Simulation summary

According to GGA-PBE, β-tridymite SiO2 (P63/mmc) (+0.75% shear strain between [0001] and [1-100]) (remark: doubtful) has a reciprocal of the direction-averaged inverse hole effective mass of 1.502 m0.
According to HSE06@PBE, LaYAl2O6 (R32) has a computed lowest direct band-gap energy E_dir of 6.720 eV.
At the rev-vdW-DF2 level, SnMoO5 (P21/m) (+1.6% biaxial strain in the (001) plane) shows a ΔE vs. the undeformed cell of 4.839 meV/atom and a mean in-plane stress σ_∥ (positive = tensile) of 4.032 GPa.
At the LDA level, TiNiCu (I4mm) (+2% uniaxial strain along [110]) shows a density of states within about 0.2 eV of the Fermi energy of 0.479 states/eV per atom, a mean Fermi velocity ⟨v_F⟩ of 3.529 10⁵ m/s, a ΔE vs. the undeformed cell of 4.366 meV/atom and an applied uniaxial stress (σ > 0 for tension) of 5.877 GPa.
At the PET-OMat-S (machine-learned potential) level, tetragonal B₂S₂Te (I4₁md) shows a K_0 of 74 GPa.
According to GGA-PBE, monoclinic GeSi₂N₄ (Pm) has a shortest Si–X distance (X in the first shell) of 1.727 angstrom and a d_max from Si to its first coordination shell of 1.785 angstrom.
At the GGA-PBE level, an atomically thin sheet of WSe₂ (ε_biax = +2% in plane) shows a ΔE vs. the undeformed cell of 10.01 meV/atom and an avg. in-plane σ_2D (tension > 0) of 2.633 N/m.
According to rev-vdW-DF2, tetragonal H₂O (P4₂nm) (uniaxial strain ε = +2.4% along [001]) has a reciprocal of the direction-averaged inverse hole effective mass of 2.360 m0, a ΔE vs. the undeformed cell of 0.134 meV/atom and an applied uniaxial stress (σ > 0 for tension) of 0.520 GPa.
At the GGA-PBEsol level, monoclinic ordered Zr₀.₅Hf₀.₅O₂ (P2₁/c) (uniaxial strain ε = -1.5% along [001]) (remark: without LO-TO splitting) shows a highest-frequency Γ mode without LO–TO splitting of 782 1/cm.
At the GW (G0W0 from PBE) level, wurtzite BN (-3% isotropic strain within the (101̄0) plane) shows a computed E_g of 6.7 eV. In experiments on unstrained BN (hexagonal, P63/mmc), the band gap is 6.4 eV (approximate).
According to GGA-PBEsol, tetragonal ordered Zr₀.₇₅Ti₀.₂₅O₂ (I4̄2m) has an average volume per atom of 11 Å³ per atom.
At the MACE-MPA-0 (machine-learned potential) level, tetragonal CsInHf₂O₆ (P4/mmm) shows an average volume per atom of 15 Å³ per atom.
At the GGA-PBEsol level, cubic Ce₃Sn (Pm3̄m) shows a formation energy of -0.4 eV/atom.
According to GGA-PBE, cubic SnNbO₃ (Pm3̄m) has a density of states within about 0.2 eV of the Fermi energy of 0.407 states/eV per atom.
According to r2SCAN+rVV10, monoclinic ZnSiSe₃ (Cm) (at 2 GPa) has a computed E_g of 0.6 eV.
According to GFN1-xTB (tight binding), tetragonal ordered Sn₀.₁₂₅Si₀.₃₇₅Ge₀.₅ (P4̄m2) (uniaxial strain ε = -1.6% along [001]) has a ΔE vs. the undeformed cell of 1.209 meV/atom and an applied uniaxial stress (σ > 0 for tension) of -0.979 GPa.